rev-vdW-DF2//r2SCAN+rVV10 gives a neutral Si atom on Ga's site in adsorbate-free GaN(101̄0) at an in-plane lattice strain of −3.0% (cell cross-section 1.24 nm² parallel to the surface) (remark: r2SCAN+rVV10 missed its lab check; includes a rearrangement of the surface; its electronic state is in doubt; the reference has a trapped carrier, so it depends on that one's depth) a segregation energy from the 6th to the 3rd atomic layer, negative if favorable of -0.32 eV.
HSE06-D3(BJ)//r2SCAN+rVV10 gives a neutral O atom on N's site in adsorbate-free GaN(101̄0) at an in-plane lattice strain of −3.0% (cell cross-section 1.24 nm² parallel to the surface) (remark: r2SCAN+rVV10 missed its lab check; the dopant has lost some of that site's bonds; the reference has a trapped carrier, so it depends on that one's depth) a segregation energy from the 6th to the 3rd atomic layer, negative if favorable of -0.71 eV.